Simulation summary

According to optB88-vdW//rev-vdW-DF2, the reaction Al(N(CH3)2)3* → Al(N(CH3)2)2* + N(CH3)2* on Al/Ni-terminated NiAl(110) precovered with 3.0 (Cp) per nm² (1.64 nm² cell) (remark: the same calculation in rev-vdW-DF2 missed its lab check on clean surfaces' barriers; the layer rearranges into a higher form than its reference, and a lower one may exist) has an activation barrier relative to the adsorbed reactant of 0.68 eV and a transition-state energy relative to the gas-phase reactant of -0.39 eV. At the RPBE//rev-vdW-DF2 level, the reaction Ti(CH3)2Cp2* → Ti(CH3)2(Cp)* + (Cp)* on Si-terminated TiSi(210) (axes b < c < a) (remark: DFT didn't follow the whole path; the saddle is mainly another motion than the bond's breaking; the reactant is unbound in this method, so this means little) shows an activation barrier relative to the adsorbed reactant of 1.57 eV.